Computed values

Formula & Symmetry & System & Method & Remark & Result \\
\hline
second saddle point along the reaction coordinate for Si–Ge cleavage by HF$_{2}$⁻ in water (SiGe modeled as a SiH$_{2}$F-GeH$_{3}$ cluster) & - & 3 further explicit waters, etchant at 1 mol/L, associative path; at this point: Si-Ge breaks & B3LYP-D4/C-PCM & - & Si–Ge(leaving group) distance 3.030 angstrom; abs(ν$_{imag}$) 86 cm-1 \\
gaseous Ru(CO)2(N2) & - & name: dicarbonyl(dinitrogen)ruthenium & PBE0-D3(BJ)//ωB97X-D3(BJ) & - & electronic energy difference (triplet minus singlet) 0.34 eV \\
the gas-phase dissociative electron attachment e⁻ + SnHCl3 → SnCl3⁻ + H & - & - & ωB97M-V//ωB97X-D3(BJ) & not checked against measurements & 0 K thermochemical limit for the reaction -1.15 eV \\
the gas-phase dissociative ionization e⁻ + RhMeF2 → RhF2⁺ + CH3 + 2 e⁻ & - & - & PBE0-D3(BJ)//ωB97X-D3(BJ) & not checked against measurements & 0 K thermochemical limit for the reaction 12.51 eV \\
reaction [Fe(H$_{2}$O)$_{6}$]²⁺ + C$_{2}$H$_{3}$N$_{3}$ ⇌ [Fe(C$_{2}$H$_{3}$N$_{3}$)(H$_{2}$O)$_{5}$]²⁺ + H$_{2}$O in aqueous solution & - & ligand, in any protonation state: 1,2,4-triazole & ωB97M-V/C-PCM//B3LYP-D4 with no outer waters & the same calculation in ωB97M-V/SMD missed its lab check & decadic logarithm of the complexation constant at 25 °C 2.7 \\
amorphous Si2N2O with 1.7 NH2, 3.4 OH and 3.4 NH per nm² & - & reaction NH2* + BuSH → SBu* + NH3 (BuSH = butanethiol), 1.18 nm² cell & HSE06-D3(BJ)//r2SCAN+rVV10 & not checked against measurements; its edge-sharing tetrahedra may be unusually reactive; one patch of a glass that a learned potential made; the slab has a lower form & overall reaction energy, separated reactants to separated products -0.33 eV \\
(101)-oriented α-cristobalite SiO$_{2}$ with a single-silanol surface concentration of 4.9 × 10¹⁴ cm⁻² & - & C atom (in C2H7AlN; bonded to 2 H, C and Al) of the adsorbed product of the step O-AlEt2* + NH3 → O-AlEt(NH2)* + C2H6 (earlier: AlEt3 monomer binds at O-H and loses Et as C2H6), coverage = 0.61/nm2 & PBEsol ΔSCF on r2SCAN+rVV10 geometries & not checked against measurements; the product may have lower forms & C 1s binding energy shift relative to C bonded to 2 H, C and Al in gas-phase triethylaluminum -0.37 eV \\
free-standing (111) slab of polar orthorhombic (Pca21) Hf$_{0.5}$Zr$_{0.5}$O$_{2}$ with 5 cation layers & - & polar c axis, alternating Hf/Zr planes, 4 × (O → NH) per 45 Å² surface cell on each side & LDA on r2SCAN+rVV10 geometries & not checked against measurements; includes the effect of the field from its faces' net charge & slab excess energy over the bulk crystal and isolated NH$_{3}$ and H$_{2}$O at 0 K, divided by the combined area of both faces 3.086 J/m²; excess energy over the bulk monoclinic (P21/c) polymorph and free NH$_{3}$ and H$_{2}$O molecules at 0 K 917.6 meV per cation; ΔE$_{rxn}$ of the bare slab with NH$_{3}$, evolving H$_{2}$O, per O exchanged for NH (negative if exothermic) 1.060 eV \\
hydroxyl-covered (0001) face of alpha-Al$_{2}$O$_{3}$ bearing 15.3 bridged OH groups per square nanometre & - & C atom (in a molecule with no bond to the surface; bonded to 2 O and C) of intact adsorbed acetic acid, coverage = 0.73/nm2 & HSE06 ΔSCF on r2SCAN+rVV10 geometries & not checked against measurements; less sure, as electrons probably drifted into a level that the hole pulls down & ΔBE(C 1s) vs. C bonded to 2 O and C in AcOH(g) -1.60 eV \\
amorphous indium gallium oxide with an atomic In:Ga ratio of 1:5 & - & In atom (bonded to 5 O; to 6 O without the defect; 2.55 Å from the defect) at an O vacancy holding two H (charge +2; as one H on metal and a hydroxyl; the missing O was bonded to 1 In and 3 Ga; nearest metals Ga at 1.9 Å, Ga at 2.2 Å, Ga at 2.3 Å, In at 2.5 Å and Ga at 3.6 Å) & DFT (r2SCAN) & not checked against measurements; a learned potential made the glass; without the cell's charged background, about 0.2 eV higher per unit of positive charge; with the core hole its sign may differ & In 1s XPS binding energy shift (initial-state approximation) referenced to the mean of all In sites in the defect-free film 0.40 eV; ΔE$_{B}$(In 1s, initial state) with respect to the same site in the defect-free cell 0.19 eV \\
4H-carborundum & - & P$_\text{C}$-C$_\text{i}$ associate, 4H polytype, +1 charge state, C site with 4 Si neighbors at 1.89 Å & DFT (r2SCAN) & such values missed their lab check & initial-state C 1s core-level shift ΔE$_{B}$ with respect to the perfect crystal for the atom at 0.9 Å from the defect centre 0.92 eV; initial-state C 1s core-level shift ΔE$_{B}$ with respect to the perfect crystal for the atom at 2.2 Å from the defect centre 0.65 eV; initial-state C 1s core-level shift ΔE$_{B}$ with respect to the perfect crystal for the atom at 2.7 Å from the defect centre 0.07 eV; initial-state C 1s core-level shift ΔE$_{B}$ with respect to the perfect crystal for the atom at 2.8 Å from the defect centre 0.27 eV; initial-state C 1s core-level shift ΔE$_{B}$ with respect to the perfect crystal for the atom at 2.9 Å from the defect centre 0.41 eV; initial-state C 1s core-level shift ΔE$_{B}$ with respect to the perfect crystal for the atom at 3.1 Å from the defect centre 0.53 eV \\
beta-trisilicon tetranitride & P6$_{3}$/m & point defect H$_\text{i}$, total magnetic moment 0 μB for q = +1 and 1 μB for q = 0, metastable configuration at q = +1 & hybrid DFT (HSE06) & one charge is never the lowest (negative U) & configuration-coordinate difference ΔQ between the q = +1 and q = 0 equilibrium geometries 1.92 amu^½ Å; largest shift in atomic position between the relaxed +1 and 0 charge states 1.18 angstrom \\
a-InGaZnO (In:Ga:Zn = 1:1:4) & - & O atom (bonded to 1 In, 1 Ga and 2 Zn at 1.84 to 2.38 Å) (the higher in coupling of 2 such), melt-quench model no. 2, without defects & LAK on r2SCAN geometries & such values missed their lab check; a learned potential made the glass & C_Q(¹⁷O) 3.28 MHz \\
amorphous indium gallium oxide with an atomic In:Ga ratio of 3:1 & - & O atom (bonded to 2 In and 1 Ga; 2.70 Å from the defect) at an O vacancy (charge +2; the missing O was bonded to 2 In and 1 Ga; nearest metals In at 2.4 Å, In at 2.5 Å, Ga at 3.0 Å, In at 3.2 Å and Ga at 3.4 Å) & DFT (r2SCAN) & such values missed their lab check; a learned potential made the glass & C_Q(¹⁷O) 5.72 MHz; electric-field-gradient (EFG) asymmetry η 0.27 \\
pristine Mo(110) & - & ordered monolayer of the carboxylic acid C13H10O2 (R-COOH → RCOO* + ½ H2, R = biphenyl-4-yl) & BEEF-vdW on rev-vdW-DF2 geometries & not checked against measurements; a small difference, which magnifies errors; at one density or more, a carboxylate has bent over, and binds through its carbon too & incremental reaction energy per added molecule (3.58 → 4.09 nm⁻², negative if exothermic) -2.2 eV; incremental reaction energy per added molecule (4.09 → 4.77 nm⁻², negative if exothermic) -3.2 eV \\
bare Cu(111) & - & reaction MoO2Cl* → MoO2* + Cl* (further dissociation; following MoO2Cl2 → MoO2Cl* + Cl*; the grafted Mo is bonded to three Cu of the surface), 0.88 nm² cell & r2SCAN+rVV10 & - & q$_{B}$(reacting Cu, TS) 0.07 e; q$_{B}$(reacting Mo, TS) 1.74 e; q$_{B}$(reacting Cl, TS) -0.55 e \\
As2Se3 & C2/m & interstitial Si, with the pure elements as reservoirs & r2SCAN+rVV10 with HSE06 band edges & a lower state may be missing; not checked against measurements & formation energy ΔE$_{f}$ with the Fermi level at the center of the bandgap 0.42 eV; equilibrium charge state for a mid-gap Fermi level 2 e \\
zirconium boride & P6/mmm & point defect Cu$_\text{Zr}$ & DFT (r2SCAN) & - & q$_{Bader}$(Cu) 0.43 e; local magnetic moment on Cu 0.0 Bohr magnetons; relaxation volume -2.3 Å3; shortest copper-boron distance 2.23 angstrom \\
reaction 6 AlH3(N(CH3)3)(g) + 1/2 [ScBr3]2(g) → Al3Sc(s) + 3 AlBr(g) + 6 N(CH3)3(g) + 9 H2(g) & - & - & RPBE//rev-vdW-DF2 & this method missed its lab check, putting depositions too far uphill & reaction energy (electronic) 3.14 eV; free energy change of the reaction at 200 °C, 1 bar of each gas -4.18 eV; free energy change of the reaction at 300 °C, 1 bar of each gas -5.59 eV; free energy change of the reaction at 400 °C, 1 bar of each gas -7.02 eV \\
reaction star-C4* → CCC* + C* on Si-terminated PtSi(011) (axes b < a < c) & - & star-C4: three bare carbon atoms around a fourth & r2SCAN+rVV10//rev-vdW-DF2 & the same calculation in rev-vdW-DF2 missed its lab check; the surface itself rearranges & activation barrier relative to the adsorbed reactant 0.69 eV \\
H elimination from cyclo[CH$_{2}$CH$_{2}$CHCHCH]* on Ir(111) to give CpH* + H* & - & - & harmonic transition-state theory on RPBE//rev-vdW-DF2 & - & log10 of the forward rate coefficient in s⁻¹ at 200 °C 8.4; log10 of the forward rate coefficient in s⁻¹ at 300 °C 9.2; log10 of the forward rate coefficient in s⁻¹ at 400 °C 9.7; log10 of the backward rate constant in site⁻¹ s⁻¹ at 300 °C and unit coverages 5.7 \\
pristine Ru(0001) & - & C atom (bonded to 3 H and Si; one of 3 alike) of intact adsorbed SiMe3(OEt), coverage = 0.99/nm2 & r2SCAN on r2SCAN+rVV10 geometries & at best metastable, as a reacted form is lower; the hole is probably overscreened in this small cell; a charge-transfer final state, so the main line may lie higher & Q$_{Bader}$ of C (final state, incl. core-hole charge) -1.41 e; extra electrons in the adsorbate's Bader volumes with the core hole relative to the ground state (overestimate of charge transfer) 0.52 \\
amorphous InGaZnO4 of low density (5.53 g/cm³) & - & Ga atom (bonded to 5 O at 1.88 to 2.00 Å), defect-free, quenched sample 3 & DFT (r2SCAN) & such values missed their lab check; a learned potential made the glass; the sign means little, as η is near 1 & ⁷¹Ga quadrupolar coupling constant C_Q -10.4 MHz; electric-field-gradient (EFG) asymmetry η 0.97 \\
nickel at the coincidence-lattice interface of ruthenium (0001) with the titanium-terminated (111) face of TiN & - & A = 1.01 nm² per solute, coincidence lattice of 16:13 surface meshes, azimuthal rotation 13.9°, TiN strained by 0.3% and 0.3% & DFT (PBEsol) & the same calculation in r2SCAN missed its lab check; an idealized interface, with no sites tried inside the TiN; the conductor would break within itself first & Rice-Wang change in work of separation per solute atom, solute on the Ru fracture surface (negative if embrittling) 0.17 eV \\
Ca7Ni4Sn13 & P4/m & r2SCAN structure & LAK + Boltzmann transport with a constant mean free path & the same calculation in r2SCAN missed its lab check; so anisotropic that a polycrystal's value can lie far from the mean & initial slope dρ_H/dB of the ordinary Hall resistivity for B ∥ a at 295 K (negative if electron-like) 3.59 ×10⁻¹⁰ m³/C; R$_{H}$ (ordinary, B → 0, B ∥ c, T = 295 K, negative if electron-like) 27.4 ×10⁻¹⁰ m³/C; ordinary R$_{H}$ at 295 K (low-field limit, directional average, negative if electron-like) 11.5 ×10⁻¹⁰ m³/C \\
gas-phase dissociation TaMeCl → TaCl + CH3 & - & - & PBE0-D3(BJ)//ωB97X-D3(BJ) & not checked against measurements; includes a large, rough spin-orbit shift; a ground state's spin is unsure & dissociation energy at 0 K 3.20 eV \\
shorted metal-ferroelectric-metal structure of Pca2_1 Hf$_{0.5}$Zr$_{0.5}$O$_{2}$(001) with W(110) as top and bottom electrodes & - & 8 cation planes thick, ordered alloy, bcc W strained to fit the film, abrupt single-domain model, polarization counted from cubic fluorite, with W in place of all the outermost cations and 1 O added for each outermost cation at its top interface, polarized away from the top interface & RPBE on r2SCAN+rVV10 geometries & not checked against measurements; the film became distorted at an interface & normal component of the electric field within the film (negative if directed against the polarisation) -1.3 MV/cm \\
aqueous cleavage of the B-O bond of B(OH)2-OPO(OH)2 (a cluster model of borophosphosilicate glass) by HF2⁻ & - & 3 added explicit waters, c(etchant) = 1 mol/L, along the associative path & B3LYP-D4/C-PCM & this method missed its lab check & rise in G at 25 °C evaluated between the same two points as the ωB97M-V barrier 36.9 kJ mol⁻¹ \\
amorphous In$_{2}$O$_{3}$ (a-In$_{2}$O$_{3}$) & - & O atom (bonded to 4 In at 2.08 to 2.54 Å), melt-quench model no. 3, without defects & r2SCAN with semicore states & such values missed their lab check; a learned potential made the glass & C_Q(¹⁷O) 3.24 MHz \\
reaction Rh(CO)* → Rh* + CO* on Rh(111) precovered with 9.9 AlCl per nm² & - & A = 1.01 nm² & rev-vdW-DF2 & this method missed its lab check on clean surfaces' barriers; the layer rearranges into a higher form than its reference, and a lower one may exist; an adsorbed state may be short-lived & E$_{TS}$ − E(separately adsorbed products) 0.75 eV \\
reactant-complex minimum on the gas-phase potential energy surface for HfCl$_{4}$ + Si(OH)(OSiH$_{3}$)$_{3}$ → Hf(OH)Cl$_{3}$ + SiCl(OSiH$_{3}$)$_{3}$ & - & singlet; second reactant: a molecular model of a lone silanol; surface modeled: silica & PBE0-D3(BJ)//ωB97X-D3(BJ) & not checked against measurements & ΔH(298 K) relative to separated reactants -79.7 kJ mol⁻¹ \\
the reaction CH2NH* → CH2* + NH* on Si-terminated ZrSi2(021) (axes c < a < b) & - & - & rev-vdW-DF2 & not checked against measurements & reaction energy for separately adsorbed reactants and products -0.97 eV \\